Computed values

r²SCAN run on CrRh3 (#221), -2% (001) biaxial strain (remark: doubtful) finished: energy relative to the unstrained structure = 14.24 meV per atom, mean in-plane stress (negative in compression) = -8.475 GPa
HSE06 run on Cs4MgAs2 (#166) finished: density ρ = 3.396 g cm⁻³, ⟨dNN⟩ = 3.177 Å, unit-cell parameter a = 6.402 Å, c-axis lattice parameter = 29.17 Å, mean Mg-site bond distance (CN = 2) = 2.460 Å